compound  space group  method  average DOS within approximately ±0.4 eV of the Fermi level [states/eV per atom]
AlZn2Ca5  Fmmm  HISS  0.557
In2CoZr3Hf3  P-62m  MS2  1.036